Computed values

Calculations on BiNi₂ScY₄ (I4/mcm) (element: F) with r²SCAN yield a magnitude of ΔV per incorporated F atom of 5.1 Å^3. Calculations on MnTeO₃ (Pnma) with r²SCAN yield a ρ_calc of 5.91 g/cc, an energy relative to competing phases of 91 meV atom⁻¹ and a cohesive energy E_c of 4.24 eV per atom. With r²SCAN, we obtain for VHfO₄ (Imma) a mean atomic volume of 11.9 Å^3/atom. With PBE, we obtain for LaCaIO₆ (P3̄1c) a calculated band-gap energy of 2.51 eV. With PBE, we obtain for Pt₃LuB (Pm3̄m) a total magnetic moment per atom of 0.00 Bohr magnetons per atom. With r²SCAN, we obtain for KO₃ (P2₁) a total magnetic moment per atom of 0.00 Bohr magnetons per atom. Calculations on CoNiAl2 (P4/mmm) with r²SCAN yield a shear modulus of 113 GPa and a Young's modulus of 279 GPa. With HSE06, we obtain for Ra2SiO4 (P3m1) a calculated minimum direct band gap of 2.88 eV. With HSE06, we obtain for H₃PO₄ (R3) a calculated minimum direct band gap of 8.36 eV. With HSE06, we obtain for SrGe₂O₅ (Pbam) an E_f of -2.08 eV per atom. With r2SCAN+U+rVV10, we obtain for MnV₃O₁₂H₁₂ (P1) a calculated minimum direct band gap of 0.49 eV. With r2SCAN+rVV10, we obtain for C (R3̄m) a total magnetic moment per atom of 0.00 Bohr magnetons per atom. With r2SCAN+U, we obtain for CsNiO2 (C2/m) (remark: the magnetic order is undecided) a largest atomic magnetic moment of 0.85 μ_B and a lowest energy among non-FM spin configurations, referenced to FM of 0.0 meV per magnetic atom. With HSE06, we obtain for CdRbAs (P4/nmm) a calculated band-gap energy of 0.75 eV. Calculations on YLi₂NaP₂ (P3̄m1) with r²SCAN yield a mean atomic volume of 17.6 Å^3/atom. With r2SCAN+U, we obtain for MgBaO₂ (P4/mmm) a mean atomic volume of 16.0 Å^3/atom.